{"formula": "MgCNi3", "sg": "Pm-3m, no. 221", "case": "S replacing C, 1 in every 8 substituted", "xc": "DFT (PBE)", "remark": "doubtful: it includes the strain energy of another functional's geometry", "ΔE_sub [eV]": -0.29}
{"formula": "TiCrN2", "sg": "P4/mmm, no. 123", "case": "Co replacing Cr, 1 in every 8 substituted", "xc": "MACE-MPA-0 (machine-learned potential)", "ΔE_sub [eV]": 1.34}